IrPb (space group P63/mmc); HSE06; density of states within about 0.2 eV of the Fermi level: 0.317 states/eV per atom; mean Fermi velocity: 9.186 10⁵ m/s